First-principles data

When a vacancy on the indium sublattice neighboring a silicon dopant on an indium site in indium phosphide (minimum-energy configuration at every charge state) is calculated with HSE06, the lowest principal value of the elastic dipole (positive if it expands the crystal) (charge -1, Fermi level at the valence band top) is -17.2 eV, the middle principal value of the elastic dipole (positive if it expands the crystal) (charge -1, Fermi level at the valence band top) is -13.8 eV and the highest principal value of the elastic dipole (positive if it expands the crystal) (charge -1, Fermi level at the valence band top) is -10.7 eV. When the gold interstitial in rutile germanium dioxide (lowest-energy state along the hop path) is calculated with r2SCAN (remark: not checked against measurements), the lowest principal value of the elastic dipole (positive if it expands the crystal) (charge +3, Fermi level at the valence band top) is 32.6 eV, the middle principal value of the elastic dipole (positive if it expands the crystal) (charge +3, Fermi level at the valence band top) is 43.2 eV and the highest principal value of the elastic dipole (positive if it expands the crystal) (charge +3, Fermi level at the valence band top) is 46.6 eV. We ran HSE06 on a fluorine dopant on an oxygen site neighboring a barium dopant on a hafnium site in monoclinic hafnium oxide in P2_1/c (minimum-energy configuration at every charge state) (remark: not checked against measurements) and found that its lowest principal value of the elastic dipole (positive if it expands the crystal) (charge -1, Fermi level at the valence band top) is 16.4 eV, its middle principal value of the elastic dipole (positive if it expands the crystal) (charge -1, Fermi level at the valence band top) is 24.8 eV and its highest principal value of the elastic dipole (positive if it expands the crystal) (charge -1, Fermi level at the valence band top) is 35.7 eV. When interstitial Ca in cubic Y2O3 in Ia-3 (in the lowest form on its migration path) is calculated with PBEsol (remark: not checked against measurements), the lowest principal value of the elastic dipole (positive if it expands the crystal) (charge +2, Fermi level at the valence band top) is 9.0 eV, the middle principal value of the elastic dipole (positive if it expands the crystal) (charge +2, Fermi level at the valence band top) is 9.0 eV and the highest principal value of the elastic dipole (positive if it expands the crystal) (charge +2, Fermi level at the valence band top) is 11.1 eV. We ran HSE06 on Sn on Ga's site next to interstitial N in wurtzite GaN in P63mc (in its lowest form at each charge) (remark: the pair may not be bound; not checked against measurements) and found that its lowest principal value of the elastic dipole (positive if it expands the crystal) (charge +2, Fermi level at the valence band top) is 17.6 eV, its middle principal value of the elastic dipole (positive if it expands the crystal) (charge +2, Fermi level at the valence band top) is 25.0 eV and its highest principal value of the elastic dipole (positive if it expands the crystal) (charge +2, Fermi level at the valence band top) is 32.9 eV. When Be on Al's site next to Li on Al's site in wurtzite AlN in P63mc (in its lowest form at each charge) is calculated with r2SCAN (remark: the pair may not be bound; not checked against measurements), the lowest principal value of the elastic dipole (positive if it expands the crystal) (charge -2, Fermi level at the valence band top) is -12.4 eV, the middle principal value of the elastic dipole (positive if it expands the crystal) (charge -2, Fermi level at the valence band top) is 6.7 eV and the highest principal value of the elastic dipole (positive if it expands the crystal) (charge -2, Fermi level at the valence band top) is 8.0 eV. We ran r2SCAN on a vacancy on the hafnium sublattice neighboring antisite silicon on the hafnium sublattice in zircon-type hafnium silicate (minimum-energy configuration at every charge state) (remark: the supercell may bias an open shell's anisotropy; not checked against measurements) and found that its lowest principal value of the elastic dipole (positive if it expands the crystal) (charge 0) is -2.5 eV, its middle principal value of the elastic dipole (positive if it expands the crystal) (charge 0) is 6.2 eV and its highest principal value of the elastic dipole (positive if it expands the crystal) (charge 0) is 18.5 eV. We ran DD-r2SCAN on Cl on C's site next to a vacancy of Si in 4H-SiC in P63mc (in its lowest form at each charge) (remark: not checked against measurements) and found that its lowest principal value of the elastic dipole (positive if it expands the crystal) (charge 0) is 7.1 eV, its middle principal value of the elastic dipole (positive if it expands the crystal) (charge 0) is 11.7 eV and its highest principal value of the elastic dipole (positive if it expands the crystal) (charge 0) is 15.4 eV. When the nickel interstitial neighboring substitutional sulfur in silicon (minimum-energy configuration at every charge state) is calculated with DD-r2SCAN, the lowest principal value of the elastic dipole (positive if it expands the crystal) (charge 0) is -4.7 eV, the middle principal value of the elastic dipole (positive if it expands the crystal) (charge 0) is -4.4 eV and the highest principal value of the elastic dipole (positive if it expands the crystal) (charge 0) is 14.8 eV. When a magnesium dopant on a silicon site neighboring a boron dopant on a silicon site in β-silicon nitride (minimum-energy configuration at every charge state) is calculated with HSE06 (remark: the supercell may bias an open shell's anisotropy; not checked against measurements), the lowest principal value of the elastic dipole (positive if it expands the crystal) (charge -2, Fermi level at the valence band top) is 0.9 eV, the middle principal value of the elastic dipole (positive if it expands the crystal) (charge -2, Fermi level at the valence band top) is 5.3 eV and the highest principal value of the elastic dipole (positive if it expands the crystal) (charge -2, Fermi level at the valence band top) is 8.6 eV. We ran r2SCAN on a fluorine dopant on an oxygen site neighboring an aluminum dopant on a zirconium site in HZO in Pc (chemically ordered alloy, most stable configuration at every charge state) (remark: the supercell may bias an open shell's anisotropy; not checked against measurements) and found that its lowest principal value of the elastic dipole (positive if it expands the crystal) (charge -1, Fermi level at the valence band top) is -5.3 eV, its middle principal value of the elastic dipole (positive if it expands the crystal) (charge -1, Fermi level at the valence band top) is -0.2 eV and its highest principal value of the elastic dipole (positive if it expands the crystal) (charge -1, Fermi level at the valence band top) is 4.7 eV. We ran r2SCAN on S on C's site next to a vacancy of C in C in Fd-3m (in its lowest form at each charge) and found that its lowest principal value of the elastic dipole (positive if it expands the crystal) (charge -1, Fermi level at the valence band top) is -16.4 eV, its middle principal value of the elastic dipole (positive if it expands the crystal) (charge -1, Fermi level at the valence band top) is 21.1 eV and its highest principal value of the elastic dipole (positive if it expands the crystal) (charge -1, Fermi level at the valence band top) is 21.1 eV. We ran HSE06 on Sc on Mg's site next to Ti on Mg's site in MgO in Fm-3m (in its lowest form at each charge) (remark: the pair may not be bound; the supercell may bias an open shell's anisotropy; not checked against measurements) and found that its lowest principal value of the elastic dipole (positive if it expands the crystal) (charge +2, Fermi level at the valence band top) is 7.1 eV, its middle principal value of the elastic dipole (positive if it expands the crystal) (charge +2, Fermi level at the valence band top) is 8.5 eV and its highest principal value of the elastic dipole (positive if it expands the crystal) (charge +2, Fermi level at the valence band top) is 9.1 eV. When a tin dopant on a zinc site neighboring a copper dopant on a zinc site in zinc oxide (minimum-energy configuration at every charge state) is calculated with HSE06 (remark: not checked against measurements), the lowest principal value of the elastic dipole (positive if it expands the crystal) (charge +1, Fermi level at the valence band top) is 6.5 eV, the middle principal value of the elastic dipole (positive if it expands the crystal) (charge +1, Fermi level at the valence band top) is 13.0 eV and the highest principal value of the elastic dipole (positive if it expands the crystal) (charge +1, Fermi level at the valence band top) is 14.8 eV. When a vacancy on the oxygen sublattice neighboring a calcium dopant on a zirconium site in baddeleyite (zirconia) (minimum-energy configuration at every charge state) is calculated with DD-r2SCAN (remark: not checked against measurements), the lowest principal value of the elastic dipole (positive if it expands the crystal) (charge 0) is 5.5 eV, the middle principal value of the elastic dipole (positive if it expands the crystal) (charge 0) is 6.5 eV and the highest principal value of the elastic dipole (positive if it expands the crystal) (charge 0) is 7.3 eV. We ran r2SCAN on a zinc divacancy in zinc selenide (minimum-energy configuration at every charge state) (remark: not checked against measurements) and found that its lowest principal value of the elastic dipole (positive if it expands the crystal) (charge -2, Fermi level at the valence band top) is -11.2 eV, its middle principal value of the elastic dipole (positive if it expands the crystal) (charge -2, Fermi level at the valence band top) is -4.3 eV and its highest principal value of the elastic dipole (positive if it expands the crystal) (charge -2, Fermi level at the valence band top) is -3.2 eV.